DFT results

orthorhombic CdMg₂O₃ (space group Cmcm, #63) by r2SCAN meta-GGA => cell volume per atom 10.8 Å^3/atom
LaLuTa2O8 (space group C2) by MACE-MPA-0 (machine-learned potential) => cell volume per atom 13.0 Å^3/atom
tetragonal AuPtTi (space group I4mm, #107) by DFT (PBEsol) => cell volume per atom 15.8 Å^3/atom
Cd3ZnSe4 (space group I-42m) by r2SCAN meta-GGA => cell volume per atom 27.2 Å^3/atom
triclinic CdMgSi₂Sb₃As (space group P1, #1) by PET-OMAD-S (machine-learned potential) => cell volume per atom 28.1 Å^3/atom
tetragonal Rh₂FeTa (space group P4/mmm, #123) by MACE-MPA-0 (machine-learned potential) => cell volume per atom 14.3 Å^3/atom
trigonal Zn₂Pt₂YSr (space group P-3m1, #164) by DFT-LDA => cell volume per atom 20.3 Å^3/atom
YAlN2 (space group C2/m) by PET-OMAD-S (machine-learned potential) => cell volume per atom 13.7 Å^3/atom
tetragonal Au₃Ni (space group P4/mmm, #123), (001)-plane biaxial strain: -4.5% by r2SCAN meta-GGA => cell volume per atom 15.6 Å^3/atom
trigonal Sn₇Ge₃Pb₂ (space group P3m1, #156) by DFT (PBEsol) => cell volume per atom 32.8 Å^3/atom
rhombohedral SnGe₂Sb₂Te₆ (space group R3m, #160), pressure: 6 GPa by r2SCAN+rVV10 => cell volume per atom 27.0 Å^3/atom
monoclinic Lu₂Se₃ (space group P2₁/m, #11) by r2SCAN meta-GGA => cell volume per atom 24.9 Å^3/atom